{"compound": "zirconium nitride", "space_group": "Fm-3m, cubic", "system": "Zr-site Ru, rich limits set by the pure elements or spontaneous vacancies, ignoring other compounds", "method": "optB86b-vdW on r2SCAN geometries", "remark": "not checked against measurements", "dissolution energy of Ru from bulk Ru (Zr-rich) [eV]": 4.69, "dissolution energy of Ru from bulk Ru (N-rich) [eV]": 1.88}
{"compound": "dried non-crystalline SiO2 with strained, surface-exposed Si and free OH at an areal density of 1.4 nm⁻²", "system": "N atom (in C6H18MoN3; bonded to 2 C and Mo; one of 3 alike) of reacted Mo(NMe2)4 (split into C6H18MoN3 (on O) and C2H6N (on Si)), coverage 0.69 per nm²", "method": "r2SCAN ΔSCF on r2SCAN+rVV10 geometries", "remark": "not checked against measurements; one small patch, and a learned potential made the glass; the surface is metastable, as it has a lower form; other products may be lower", "core-level N 1s binding-energy shift (relative to N bonded to 2 C and Mo in gaseous Mo(NMe2)4) [eV]": 0.19, "initial-state part of the N 1s shift (relative to N bonded to 2 C and Mo in gaseous Mo(NMe2)4) [eV]": 0.96, "final-state (screening) part of the N 1s shift (relative to N bonded to 2 C and Mo in gaseous Mo(NMe2)4) [eV]": -0.77}
{"compound": "amorphous InZnO_x (In/Zn = 2/1)", "system": "O atom (bonded to 3 In; 3.59 Å from the defect) at interstitial H (charge +1; as a hydroxyl; nearest metals Zn at 2.7 Å, In at 2.7 Å, In at 2.9 Å, Zn at 3.0 Å and In at 3.2 Å)", "method": "HSE06 on r2SCAN geometries", "remark": "such values missed their lab check; a learned potential made the glass", "C_Q (e²qQ/h) of ¹⁷O [MHz]": 3.65}
{"compound": "iron", "space_group": "Im-3m, cubic", "system": "C_i at the pure edge dislocation, b = (1/2)⟨111⟩,, Burgers vector 1/2⟨111⟩, line along ⟨112⟩, glide plane (110), one defect per 7.0 Å of line", "method": "RPBE", "remark": "the same calculation in r2SCAN missed its lab check; functionals differ widely in iron", "defect–dislocation interaction energy, with attraction counted as positive [eV]": 0.65}
{"compound": "the reaction CHCHCH* → C2H2* + CH* on Si-terminated CoSi2(111)", "method": "harmonic transition-state theory on RPBE//rev-vdW-DF2", "log10 of the forward rate constant in s⁻¹ at 200 °C": -1.1, "log10 of the forward rate constant in s⁻¹ at 300 °C": 1.3, "log10 of the forward rate constant in s⁻¹ at 400 °C": 3.0, "log10 of the reverse rate constant in s⁻¹ at 300 °C, per site at unit coverages": 9.0}
{"compound": "AlAu", "space_group": "P21/m, monoclinic", "system": "Al vacancy, the 2e Al site whose nearest neighbor is Au at 2.61 Å, cell with β = 92°", "method": "r2SCAN + defect scattering theory", "remark": "not checked against measurements", "direction-averaged residual resistivity per atomic percent in the dilute limit [μΩ cm per at.%]": 13.1, "a-axis residual resistivity per atomic percent in the dilute limit [μΩ cm per at.%]": 20.9, "dilute-limit defect resistivity per at.% for current along b [μΩ cm per at.%]": 11.2, "c-axis residual resistivity per atomic percent in the dilute limit [μΩ cm per at.%]": 7.08}
{"compound": "N-doped amorphous In-Ga-O (one N_O, In:Ga = 1:5)", "system": "charge 0, with N bonded to Ga at 1.92 Å, Ga at 1.94 Å, Ga at 1.99 Å", "method": "r2SCAN meta-GGA", "remark": "a learned potential made the glass", "Bader charge of that N [e]": -1.25}
{"compound": "amorphous InZnO_x (In/Zn = 5/1)", "system": "O atom (bonded to 3 In; 3.49 Å from the defect) at interstitial H (charge +1; as a hydroxyl; nearest metals In at 2.4 Å, Zn at 2.5 Å, In at 2.6 Å, Zn at 2.9 Å and In at 3.2 Å)", "method": "r2SCAN meta-GGA", "remark": "not checked against measurements; a learned potential made the glass; without the cell's charged background, about 0.2 eV higher per unit of positive charge; with the core hole its sign may differ", "O 1s XPS binding energy shift (initial-state approximation) referenced to the mean of all O sites in the defect-free film [eV]": 0.16, "initial-state chemical shift of the O 1s XPS binding energy from the same atom's defect-free value [eV]": 0.64}
{"compound": "bond scission in CNC(CH2)NC* to give CH2CNC* and CN* on Ru(0001) with a pre-existing CH adlayer of density 7.9 nm⁻²", "system": "1.02 nm² cell", "method": "rev-vdW-DF2", "remark": "this method missed its lab check on clean surfaces' barriers; the layer rearranges into a lower form than its reference; the layer has a lower arrangement that the search missed; counts from the reactant's rearranged layer", "forward barrier Ea,fwd, referenced to the adsorbed reactant [eV]": 1.23, "reverse Ea relative to isolated adsorbed products [eV]": 1.04}
{"compound": "gas-phase ligand exchange Ti(N(CH3)2)4 + BH3 → TiH(N(CH3)2)3 + BH2N(CH3)2", "method": "r2SCAN-D4//ωB97X-D3(BJ)", "remark": "not checked against measurements", "TS enthalpy at 298 K relative to separated reactants (singlet pathway, step 2 of 2) [kJ/mol]": -85.0}
{"compound": "amorphous InGaZnO4", "system": "In atom (neighbours O at 2.10, 2.11, 2.18, 2.20 and 2.20 Å; nearest metal Zn at 3.28 Å), defect-free, quenched sample 1", "method": "r2SCAN meta-GGA", "remark": "not checked against measurements; a learned potential made the glass", "In 1s XPS binding energy shift (initial-state approximation) referenced to the mean of all In sites in the defect-free film [eV]": 0.52}
{"compound": "oxygen vacancy near the a-HfO2/a-InGaZnO4 interface", "system": "6.7 Å into the amorphous InGaZnO4 from interface 2, total charge 0, reaction: the O vacancy + H2 → 2 H on its cations", "method": "HSE06 hybrid DFT", "remark": "one path at one site in one model; may include a change elsewhere in the stack; the products have a lower arrangement; not checked against measurements", "energy of the final state with respect to the neutral site plus free H2 [eV]": 0.52}
{"compound": "clean Si(001)-(2×1) surface, εxx = εyy = −3.0%", "system": "reaction SiH3CH3(g) → SiH2CH3* + H* (dissociative adsorption) at the two atoms of one dimer (bare Si and bare Si), 2.22 nm² cell", "method": "HSE06-D3(BJ)//r2SCAN+rVV10", "remark": "not checked against measurements", "reactant adsorption energy (negative if bound) [eV]": -0.71, "product energy referenced to the separated reactants [eV]": -2.39}
{"compound": "thermal atomic layer deposition of Al3Sc on Al/Sc-terminated Al3Sc(111) using Sc(Me-amd)3 followed by Al(CH3)3 and then H2", "system": "doses: 10 Pa for 2 s then 100 Pa for 10 s then 100 Pa for 10 s, with 5 s purges, Me-amd: N,N'-dimethylacetamidinate", "method": "a mean-field microkinetic model on optB88-vdW//rev-vdW-DF2 (worse than guessing on published processes)", "remark": "this model missed its lab check; the precursor already loosens a ligand as it lands; the model has no sink for the precursor's carbon, so any that stays limits growth; saturation is unsure, as dense layers rebuild the surface; no growth of Al3Sc, with solid AlN favoured; that may be false, as this functional puts deposition too far uphill; not yet steady", "net growth per cycle (GPC) of Al at 200 °C [atoms/nm²]": 0.0076, "net growth per cycle (GPC) of Sc at 200 °C [atoms/nm²]": 0.00}
{"compound": "the reaction Al(hfac)(CH3)2* → Al(hfac)(CH3)* + CH3* on Al-terminated θ-CuAl2(001)", "system": "hfac: hexafluoroacetylacetonate", "method": "harmonic transition-state theory on rev-vdW-DF2", "remark": "this method missed its lab check on barriers; the barrier may be too low, as DFT didn't follow the whole path", "log10 of the forward rate constant in s⁻¹ at 200 °C": 7.3, "log10 of the forward rate constant in s⁻¹ at 300 °C": 8.3, "log10 of the forward rate constant in s⁻¹ at 400 °C": 8.9, "log10 of the reverse rate constant in s⁻¹ at 300 °C, per site at unit coverages": 4.6, "log10 of the reactive uptake coefficient per gas-surface collision at T = 300 °C": 0.0}
{"compound": "a-MoO3 with 4.1 OH/nm² (Mo native oxide model)", "system": "reaction O-[C3H9Si]* + HfCl4 → O-HfCl3* + [C3H9Si]Cl at a full inhibitor layer of (dimethylamino)trimethylsilane (bound by SiMe3(NMe2) + H* → SiC3H9* + C2H7N; 2.7 per nm²), less one molecule per cell,, 1.46 nm² cell, gas at 10 Pa", "method": "transition-state theory on optB88-vdW//r2SCAN+rVV10", "remark": "not checked against measurements; one patch of a glass that a learned potential made; with estimated vibrations", "log10 of the rate constant from the adsorbed state in s⁻¹ at 250 °C": -4.0}
{"compound": "the reaction CHCN* → CH* + CN* on Ni(111)", "method": "rev-vdW-DF2", "stretched C–C distance of the dissociating bond in the transition state [Å]": 1.86, "ν‡ (magnitude of the imaginary frequency, fixed slab) [cm⁻¹]": 492, "transition-state net Bader charge of the adsorbate [e]": -0.91, "ZPE(TS) − ZPE(reactant state) [eV]": -0.05}
{"compound": "atomic F adsorbed on Ni-terminated δ-Ni2Si(100) (axes b < a < c)", "method": "rev-vdW-DF2", "ΔE_ZPE,ads [eV]": 0.05, "sum of net atomic Bader charges over the adsorbate [e]": -0.86, "adsorption-induced work function change at a coverage of one adsorbate per 1.05 nm² [eV]": 0.19, "maximum harmonic vibrational wavenumber of the adsorbate [cm⁻¹]": 565}
{"compound": "CHCCHC(ads) → CCHC(ads) + CH(ads) on Rh(111)", "method": "RPBE//rev-vdW-DF2", "remark": "not checked against measurements", "ΔE_rxn (species adsorbed separately) [eV]": 0.08}
{"compound": "gas-phase dissociative electron attachment e⁻ + HfCp(OMe)2 → Hf(OMe)2 + Cp⁻", "method": "ωB97M-V//ωB97X-D3(BJ)", "remark": "not checked against measurements", "minimum energy thermochemically required for the reaction at 0 K [eV]": 2.30}
{"compound": "SiI2 on the Si-terminated (10-12) surface of TaSi2", "method": "rev-vdW-DF2", "remark": "this method missed its lab check; some starts fell apart, so it may be short-lived", "chemisorption or physisorption energy (negative if bound) [eV]": -2.27, "formation energy E_f with respect to gaseous HI, SiH4 and H2 [eV]": -2.36}
{"compound": "dissociative (e,2e) ionization of gas-phase SiF2(NCO) to NCO⁺ and neutral SiF2", "method": "CCSD(T)//ωB97X-D3(BJ)", "remark": "not checked against measurements", "minimum energy thermochemically required for the reaction at 0 K [eV]": 14.64}
{"compound": "Mg-doped wurtzite GaN with 6.25% cation substitution and compensating N vacancies on 2.08% of N sites", "system": "stress-free, one quasi-random Ga45Mg3N47 cell, single domain", "method": "DFT-LDA", "remark": "not checked against measurements", "e33 [C m⁻²]": 0.88, "e31 [C m⁻²]": -0.50, "e15 [C m⁻²]": -0.34, "substrate-clamped piezoelectric coefficient (e31,f) [C m⁻²]": -0.73}
{"compound": "wurtzite-type GaN containing Si at 12.5% of cation sites and charge-balancing cation vacancies at 4.17% of cation sites", "system": "stress-free, one quasi-random Ga40Si6N48 cell, uniform polarization reversal through the layered hexagonal structure", "method": "HSE06 on r2SCAN+rVV10 geometries", "remark": "not checked against measurements", "activation barrier for ferroelectric switching [meV per formula unit]": 434.2}
{"compound": "4L-WSe2 with an AbA–BcB–CaC–AbA stacking sequence", "system": "sites lettered from the bottom, anions in capitals, doped by two symmetric gates, carriers at 300 K, atoms held fixed", "method": "r2SCAN+rVV10", "remark": "not checked against measurements", "fraction of the doped electrons in layer 3 from the bottom at n = 1×10¹³ cm⁻²": 0.25, "fraction of the doped electrons in layer 4 from the bottom at n = 1×10¹³ cm⁻²": 0.10, "fraction of the doped electrons in layer 1 from the bottom at n = 3×10¹³ cm⁻²": 0.32, "fraction of the doped electrons in layer 2 from the bottom at n = 3×10¹³ cm⁻²": 0.27, "fraction of the doped electrons in layer 3 from the bottom at n = 3×10¹³ cm⁻²": 0.23, "fraction of the doped electrons in layer 4 from the bottom at n = 3×10¹³ cm⁻²": 0.19}
{"compound": "reaction Mo(CH2CHCH2)Cp(CO)2(g) + 3 H2(g) → Mo(s) + 4 C2H4(g) + 2 CO(g)", "method": "CCSD(T) with measured sublimation enthalpies", "ΔHr at 298 K [eV]": 1.22}
{"compound": "aqueous cleavage of the In-O bond of In(OH)2(H2O)-OSn(OH)3 (a cluster model of an oxide of In, Ga, Zn or Sn, such as IGZO or ITO) by HF2⁻", "system": "3 further explicit waters, etchant at 1 mol/L, a path on which the metal first binds the new group", "method": "LC-ωPBE-D3(BJ)/SMD//B3LYP-D4", "remark": "this method missed its lab check; rough, as its top isn't a saddle; the metal has fewer neighbors than in many solids, so may react far more easily than its film; the metal may hold too few waters; ωB97M-V's barriers on metals are below measured ones; forms with a further bridge, which can be much lower, were left out", "free energy of activation ΔG_act (25 °C, max. rise from reactants or any prior minimum) [kJ/mol]": 31.9, "log10 of the reaction rate per bond in 1/s from the Eyring equation at 25 °C with 1 M etchant": 7.2}
{"compound": "gaseous BiF3", "system": "name: bismuth trifluoride", "method": "B2GP-PLYP-D3(BJ)//ωB97X-D3(BJ)", "remark": "not checked against measurements", "vertical IE [eV]": 12.71, "ionization energy (adiabatic) [eV]": 12.51, "vertical EA [eV]": 0.66, "adiabatic electron affinity (AEA) [eV]": 1.53, "vertical detachment energy (VDE) of the anion [eV]": 3.31}
{"compound": "a free-standing (100) film of 8 cation layers cut from tetragonal (P42/nmc) Hf0.5Zr0.5O2", "system": "indexed on a 3.6 × 3.6 × 5.2 Å cell, Hf and Zr in alternate planes, 2×1 cell, bare", "method": "one-shot HSE06 on r2SCAN+rVV10 orbitals and geometries", "remark": "not checked against measurements", "E_rel of the parent crystal (reference: bulk monoclinic P21/c) [meV per cation]": 125.5}
{"compound": "unsupported 8-cation-layer (101) slab cleaved from ferroelectric o-HfO2 (Pca21)", "system": "polar axis c, with 2 × (OH⁻ added on the positive face and H⁺ added on the negative face) per 36 Å² cell", "method": "one-shot HSE06 on r2SCAN+rVV10 orbitals and geometries", "remark": "not checked against measurements; sensitive to the arrangement of H; the k-mesh can miss a band edge", "E_vac − E_CBM(bulk) at the positive polar face [eV]": -0.02, "electron affinity E_vac − EC (bulk EC, surface with negative bound polarization charge) [eV]": -0.02}
{"compound": "Pd2Zn", "space_group": "Pnma", "system": "r2SCAN structure, axes b < a < c", "method": "PBEsol + Boltzmann transport with a constant mean free path", "remark": "the same calculation in r2SCAN missed its lab check", "apparent carrier density 1/(e·abs(⟨RH⟩)) at 295 K [×10²² cm⁻³]": 3.98, "μH(295 K) per nm of mean free path [cm²/(V s)]": 0.921}
{"compound": "Al(CH3)2ClF* dissociation into Al(CH3)ClF* and CH3* on the Al/Rh-terminated RhAl(110) surface", "method": "rev-vdW-DF2", "remark": "an earlier saddle may be higher", "Al-C bond length in the transition state (breaking bond) [Å]": 2.94, "ν‡ (magnitude of the imaginary frequency, fixed slab) [cm⁻¹]": 110, "transition-state net Bader charge of the adsorbate [e]": -0.62, "ZPE(TS) − ZPE(reactant state) [eV]": 0.03}